{"formula": "gaseous InH2I", "case": "name: dihydridoiodoindium", "xc": "ωB97X-D3(BJ)", "harmonic wavenumber (mode 1 of 6 in ascending order) [cm-1]": 221, "harmonic wavenumber (mode 2 of 6 in ascending order) [cm-1]": 400, "harmonic wavenumber (mode 3 of 6 in ascending order) [cm-1]": 536, "harmonic wavenumber (mode 4 of 6 in ascending order) [cm-1]": 593, "harmonic wavenumber (mode 5 of 6 in ascending order) [cm-1]": 1900, "harmonic wavenumber (mode 6 of 6 in ascending order) [cm-1]": 1904}
{"formula": "diamond cubic Si", "sg": "Fd-3m", "case": "Au on Si's site next to C on Si's site, charge +1, Cs but nearly C3v symmetry, local vibrational mode: the highest of 2, mainly a stretch of Si-C", "xc": "HSE06 at r2SCAN's lattice", "harmonic wavenumber (64-site cell, one k-point) [cm-1]": 693}
{"formula": "(101) surface of α-cristobalite SiO2 with 4.9 Q³ silanols/nm²", "case": "band of the bend of OH bonded to Si (one mode per cell) at the reacting site after the step O-HfCl3* + H2S → O-HfCl2(SH)* + HCl (earlier: HfCl4 binds at O-H and loses Cl as HCl), computational cell 1.6 nm² in area", "xc": "DFT (PBEsol)", "remark": "such values missed their lab check in r2SCAN+rVV10; the product may have lower forms", "harmonic wavenumber [cm-1]": 1016}
{"formula": "zinc oxide (ZnO)", "case": "interstitial H atom next to a Cu-for-Zn substitution (H_i–Cu_Zn), charge +1, Cs symmetry, local vibrational mode: the highest of 4, mainly a stretch of O-H", "xc": "DFT (r2SCAN)", "harmonic wavenumber [cm-1]": 3545, "harmonic wavenumber (D in place of the defect's H) [cm-1]": 2579, "harmonic wavenumber (¹⁸O in place of ¹⁶O at an O 0.97 Å from the defect's H) [cm-1]": 3534}
{"formula": "β-Si3N4(0001) with surface densities of 6.0 nm⁻² for NH2 and 6.0 nm⁻² for NH", "case": "band of the Si-N stretch of NH2 bonded to Si (mixed with the motion of the slab's own bonds; one mode per cell) at the reacting site before the step N-MoF5* + N2H4 → N-MoF4(NHNH2)* + HF (earlier: MoF6 binds at N-H and loses F as HF; one surface proton had also moved), computational cell 1.5 nm² in area", "xc": "rev-vdW-DF2", "remark": "such values missed their lab check in r2SCAN+rVV10; less sure, as it couples to atoms that were held", "harmonic wavenumber [cm-1]": 845}
{"formula": "monoclinic HfO2", "sg": "P21/c", "case": "Ca on Hf's site next to N on O's site, charge +1, at a 3-fold site of O, C1 symmetry, local vibrational mode: the only one, mainly a stretch of O-N", "xc": "RPBE at r2SCAN's lattice", "remark": "its lab check passed, but had no case like this", "harmonic wavenumber [cm-1]": 1329}
{"formula": "gaseous HfOBr2⁻", "case": "doublet, anion of: dibromooxohafnium", "xc": "ωB97X-D3(BJ)", "harmonic wavenumber (mode 1 of 6 in ascending order) [cm-1]": 34, "harmonic wavenumber (mode 2 of 6 in ascending order) [cm-1]": 66, "harmonic wavenumber (mode 3 of 6 in ascending order) [cm-1]": 157, "harmonic wavenumber (mode 4 of 6 in ascending order) [cm-1]": 197, "harmonic wavenumber (mode 5 of 6 in ascending order) [cm-1]": 242, "harmonic wavenumber (mode 6 of 6 in ascending order) [cm-1]": 898}
{"formula": "clean α-Al2O3(0001) surface", "case": "band of the C-H stretch of CH3 bonded to N (the highest in wavenumber of 3 such; one mode per cell) at the reacting site after the step SiMe3(NMe2) → SiMe3* + NMe2*, computational cell 1.4 nm² in area", "xc": "r2SCAN+rVV10", "remark": "such values missed their lab check in r2SCAN+rVV10; the product may have lower forms", "harmonic wavenumber [cm-1]": 3051, "anharmonic wavenumber (Morse estimate) [cm-1]": 2921, "harmonic wavenumber with D in place of H [cm-1]": 2254}